First-principles data

diamond (C), potassium at a substitutional site, net charge: +1, number of unpaired electrons: 2
functional: DFT (r2SCAN)
smallest eigenvalue of the on-site force-constant matrix of K: 19.9 eV/Å²
on-site IFC of K (intermediate axis): 22.7 eV/Å²
on-site force constant of K along the stiffest direction: 45.3 eV/Å²

the gas-phase protolysis Co(CH2CHCH2)(CO)3 + HCOOH → Co(HCOO)(CO)3 + CH3CHCH2
functional: CCSD(T)//ωB97X-D3(BJ)
remark: the same calculation in ωB97M-V missed its lab check on transition metals' reaction enthalpies; a large T1 diagnostic
ΔrH(298 K): 37.3 kJ mol⁻¹

gallium zinc oxide (amorphous, 2 Ga per 1 Zn), Zn atom (neighbours O at 1.92, 1.96, 1.97 and 1.98 Å; nearest metal Ga at 2.87 Å; 4.61 Å from the defect) at an O vacancy (charge +1; the missing O was bonded to 3 Ga; nearest metals Ga at 1.6 Å, Ga at 1.9 Å, Ga at 2.1 Å, Zn at 3.2 Å and Ga at 3.2 Å)
functional: LAK on r2SCAN geometries
remark: a learned potential made the glass; this form is never the stable one in HSE06
s-orbital spin population in the atom's PAW sphere: 0.002 electrons
p-electron spin moment of the atom within its PAW sphere: 0.004 electrons
d contribution to the atomic spin moment inside the PAW sphere: 0.004 electrons

gas-phase reaction Ga(OEt)3 + H2O → Ga(OH)(OEt)2 + EtOH
functional: ωB97M-V//PBE0-D3(BJ)
remark: not checked against measurements
ΔH_rxn at 298 K: 0.8 kJ mol⁻¹
reaction Gibbs free energy at 298 K and 1 bar: -9 kJ mol⁻¹
reaction Gibbs free energy at 500 K and 1 bar: -18 kJ mol⁻¹
reaction Gibbs free energy at 700 K and 1 bar: -28 kJ mol⁻¹

isomerization of adsorbed cyclo[BBB] to adsorbed open-chain BBB on the (110) surface of molybdenum
functional: RPBE//rev-vdW-DF2
forward barrier Ea,fwd, referenced to the adsorbed reactant: 0.09 eV

clean Si(100)-p(2×2) surface with asymmetric dimers, Zn atom (in CH3Zn; bonded to C, and to Si of the surface) of reacted ZnMe2 (split into CH3Zn (on Si) and CH3 (on Si)), adsorbed at an areal density of 0.85/nm²
functional: r2SCAN ΔSCF on r2SCAN+rVV10 geometries
remark: its lab check passed, but had no case like this; its calibration, in a metal, may not carry over; other products may be lower
Zn 2p3/2 binding energy (referenced to the vacuum level of the adsorbate-free surface, calibrated to one measured line): 1027.36 eV

non-crystalline SiO2 with 4.1 surface OH groups per square nanometer, reaction [C11H19O2]* + Ru(tmm)(CO)3 → [C11H19O2]Ru(tmm)(CO)2* + CO (Ru(tmm)(CO)3 = tricarbonyl(trimethylenemethane)ruthenium) at a full inhibitor layer of 2,2,6,6-tetramethyl-3,5-heptanedione (enol) (bound by Hthd + OH* → C11H19O2* + H2O; 1.4 per nm²), less one molecule per cell,, cell footprint 1.45 nm², gas pressure set to 10 Pa
functional: transition-state theory on ωB97M-V//r2SCAN+rVV10
remark: not checked against measurements; from a constrained structure, not a true saddle; one patch of a glass that a learned potential made; the final products' energy is unknown; the slab has a lower form; with estimated vibrations
log10 of net reaction events per site per second at 150 °C, disregarding competing reactions: -42.0
log10 of net reaction events per site per second at 250 °C, disregarding competing reactions: -34.3
log10 of net reaction events per site per second at 350 °C, disregarding competing reactions: -29.0

InGaZnO4 (amorphous), Zn atom (bonded to 5 O; 3.39 Å from the defect) at an O vacancy (charge +2; the missing O was bonded to 2 In, 1 Ga and 1 Zn; nearest metals Ga at 2.2 Å, Zn at 2.4 Å, In at 2.4 Å, In at 3.0 Å and Zn at 3.4 Å)
functional: DFT (r2SCAN)
remark: such values missed their lab check; a learned potential made the glass
⁶⁷Zn quadrupole coupling C_Q (eQV_zz/h): 15.0 MHz
EFG asymmetry parameter η: 0.78

wurtzite CdSe (P63mc), interstitial Cr
functional: r2SCAN+rVV10 with HSE06 band edges
remark: a lower state may be missing
ZPL for capture of a valence-band hole (initial charge state +1): 0.83 eV
E_rel (h⁺ capture at q = +1): 0.48 eV
⟨ħω⟩ (h⁺ capture, initial q = +1): 14 meV
Huang–Rhys factor (lower bound) for hole capture in the +1 charge state: 34.3
classical barrier ΔEb for non-radiative hole capture in the +1 charge state: 0.06 eV

pristine MgO(100), Cl atom (bonded to Si; one of 3 alike) of intact adsorbed Si2Cl6, adsorbed at an areal density of 0.71/nm²
functional: r2SCAN ΔSCF on r2SCAN+rVV10 geometries
remark: not checked against measurements; a bond of the surface opens
Cl 2p3/2 binding energy shift relative to Cl bonded to Si in gas-phase Si2Cl6: -2.10 eV
Cl 2p3/2 CLS in the initial-state approximation, relative to Cl bonded to Si in isolated Si2Cl6 molecules: -1.13 eV
Cl 2p3/2 BE shift due to final-state effects, referenced to Cl bound to Si in Si2Cl6 vapor: -0.97 eV

monoclinic HfO2 (P21/c), Ru on Hf's site, charge -3, spin 1/2, about C1 symmetry
functional: hybrid DFT (HSE06)
remark: this charge is never the stable one
total hafnium spin population: -0.03 electrons
total oxygen spin population: 0.09 electrons
total ruthenium spin population: 0.94 electrons

the Σ67 (337)[1-10] symmetric tilt grain boundary in fluorite NiSi2
functional: DFT (r2SCAN)
remark: a lower structure may exist; may depend on the cell's size
largest interstitial site radius, taken to the nearest atomic centre rather than the atom's surface: 2.61 Å